Computed values

Within DFT (r2SCAN), the 13 O atoms (those within 4 Å of the defect) at an O vacancy (charge +2; the missing O was bonded to 2 In and 1 Zn; nearest metals In at 2.1 Å, Zn at 2.2 Å, In at 2.6 Å, In at 3.3 Å and In at 3.4 Å) in a-In–Ga–Zn–O with cation ratio In:Ga:Zn = 10:1:1 (remark: not checked against measurements; a learned potential made the glass; without the cell's charged background, about 0.2 eV higher per unit of positive charge) is found to have a mean initial-state ΔE_B(O 1s) relative to the same atoms with no defect of 0.14 eV.
Within LAK on r²SCAN geometries, an O atom (bonded to 1 In, 1 Ga and 1 Zn; to 2 Ga and 3 Zn without the defect; 3.44 Å from the defect) at interstitial H (charge -1; as a hydroxyl; nearest metals Ga at 2.4 Å, Zn at 2.5 Å, Zn at 2.5 Å, Zn at 2.9 Å and Ga at 3.1 Å) in InGaZnO4 in a low-density amorphous state at 5.53 g/cm³ (remark: such values missed their lab check; a learned potential made the glass; it may ionize in a larger cell; metals trap two of the electrons, and in HSE06 such forms are almost never as stable as charge +1; includes a lasting rearrangement of the glass) is found to have a ¹⁷O quadrupole coupling constant (C_Q) of -2.76 MHz.
An unsupported Ø 1.47 nm nanowire with [111] axial orientation, made of Au (Fm-3m) (69 atoms per repeat, 300 K, current along the wire) was studied in RPBE on rescaled r²SCAN geometries (remark: not checked against measurements; the k-mesh may miscount a channel), where its ballistic electrical conductance for a chemical potential shift of -0.2 eV equals 13.6 G₀, its ballistic electrical conductance for a chemical potential shift of -0.1 eV equals 12.1 G₀, its ballistic electrical conductance for a chemical potential shift of +0.1 eV equals 10.8 G₀ and its ballistic electrical conductance for a chemical potential shift of +0.2 eV equals 12.2 G₀.
An O atom (bonded to 4 In; to 3 In without the defect; 2.72 Å from the defect) at interstitial H (charge -1; as H on metal; nearest metals In at 1.9 Å, In at 1.9 Å, In at 2.5 Å, In at 2.8 Å and Zn at 3.3 Å) in a-In–Ga–Zn–O with cation ratio In:Ga:Zn = 5:1:3 was studied in DFT (r2SCAN) (remark: such values missed their lab check; a learned potential made the glass; usually not the lowest form at this charge), where its ¹⁷O quadrupole coupling constant (C_Q) equals 3.63 MHz and its EFG asymmetry parameter η equals 0.72.